Experiment gives FeB (FeB type, Pnma) at ambient pressure a saturation moment per atom of 0.56 μB (bulk magnetic measurements). DFT (r2SCAN) gives FeB (I41/amd) (at 10 GPa) a total magnetic moment per atom of 1.0 μ_B/atom. DFT (PBEsol) predicts that rhombohedral RuAlO3 (R-3, rhombohedral) has a total magnetic moment per atom of 0.2 μ_B/atom. HLE16 gives orthorhombic Cu2CoI4 (Fmm2, orthorhombic) a total magnetic moment per atom of 0.0 μ_B/atom. DFT (PBEsol) predicts that orthorhombic CePt (Cmcm, orthorhombic) (+3.6% uniaxial deformation along [100], cell otherwise fixed) has a total magnetic moment per atom of 0.2 μ_B/atom.